crystal & functional & remark & work of separation [J/m²] \\
\hline
V$_5$Si$_3$(110) (I4/mcm)/GeS(100) (Pnma) interface & r²SCAN+rVV10 & this method failed a lab check: work of separation & 2.35 \\